According to PW91, the point defect Sn$_\text{Al}$ in D019 yttrium trialuminide (P6$_{3}$/mmc) (site fraction 1/18) (remark: doubtful: it includes the strain energy of another functional's geometry) has a substitution energy of 0.2 eV.
At the SevenNet-0 (machine-learned potential) level, orthorhombic Pb$_{2}$ZrTiO$_{6}$ (PZT 50/50) (Imm2) shows a formation energy of -2.4 eV per atom.
According to r²SCAN, the (11-20) surface of WC-type MoN (P-6m2) (7.2 Å film) has a density of states within about 0.2 eV of the Fermi level of 0.607 states/eV per atom.
At the PBE+D3 level, a nanosheet of 4H-tin disulfide (layer count 3) shows an ionization potential of 6.7 eV. As measured, SnS2 (P-3m1) has an ionisation energy of 6.44 eV (single crystal, 300 K, slight surface contamination, possible band bending, XPS).
At the optB88-vdW level, the (100) surface of Ga5NP3As (Imm2) (3.8 Å film) shows an electron affinity of 4.6 eV.
At the GGA-PBEsol level, a (11$\bar{2}$0)-oriented surface of rhombohedral LiOsO$_{3}$ (lithium osmate) (R$\bar{3}$c) (film thickness 7.6 Å) shows a mean distance to the nearest neighbour of 1.861 Å, a distance between the film's outermost nuclei of 7.573 Å and a shortest distance between two atoms of 1.751 Å.
At the r²SCAN level, rock-salt lithium fluoride(110) surface (film thickness 21.3 Å) shows an ionization potential of 7.6 eV. When LiF (Fm-3m) is measured, the ionisation energy is 12.3 eV (approximate; called work function, vacuum level to valence band top).
According to MS2, Ni substituting for Zn in Ta2ZnS4 (P-3m1) (1 in 4) (remark: doubtful: it includes the strain energy of another functional's geometry) has a substitution energy of -0.4 eV.
According to HSE06@PBE, the point defect Sn$_\text{i}$[0] in tetragonal Mg$_{2}$SnSiN$_{4}$ (I$\bar{4}$) (32-atom supercell) has a computed gap between filled and empty levels of 0.764 eV.
According to DFT-LDA, a sheet of WMoS4 (Pmma) (3 layers) has an electron affinity of 4.5 eV.
According to HSE, the point defect V$_\text{Bi}$[0] (site 1 of 2) in a sheet of Bi$_{2}$InSbTe$_{6}$ (20-atom supercell) (remark: doubtful) has a net spin moment of the cell of 0.000 μB and a largest spin moment on one atom of 0.000 μB.
At the r²SCAN level, monoclinic NbP$_{2}$ (niobium diphosphide) (C2/m) shows a formation energy of -0.8 eV per atom.